When CH4 adsorbate on the aluminum-terminated (001) face of θ-CuAl2 is calculated with optB88-vdW//rev-vdW-DF2 (remark: the same calculation in rev-vdW-DF2 missed its lab check), the surface binding energy of the adsorbate, Eb (negative if bound) is -0.15 eV.
When AsH3 adsorbed on 4H-SiC(0001) with monolayer H termination of the top Si atoms (coverage 1.02 per nm², intact) is calculated with RPBE-D3//r²SCAN+rVV10 (remark: not checked against measurements), the adsorption energy, negative when adsorption is favourable is -0.16 eV.
When IrF6 adsorbed on the Ir(111) surface precovered with 11.6 × 10^14 Al atoms/cm² (1.03 nm² cell) is calculated with rev-vdW-DF2 (remark: this method missed its lab check on clean surfaces; the surface itself rearranges; an adsorbed state may be short-lived; it may split as it lands; the search may have missed a lower arrangement of the layer), the surface binding energy of the adsorbate, Eb (negative if bound) is -6.87 eV.
We ran r²SCAN+rVV10 on CH4 adsorbate on a hydroxylated Y2O3(111) surface (bixbyite structure) with a bridging OH coverage of 3.1 per nm² (coverage 0.52 per nm², intact) (remark: not checked against measurements) and found that its adsorption energy, negative when adsorption is favourable is -0.31 eV.